Computed values

When ordered K₀.₅Rb₁.₅CuAuCl₂Br₄ (No. 115) is calculated with MACE-MPA-0+D3(BJ) (machine-learned potential) (remark: doubtful: the cell and its end members may not have kept one structure), the energy of mixing from Rb2CuAuCl2Br4 and K2CuAuCl2Br4 in the I4/mmm structure is 0.158 meV/atom.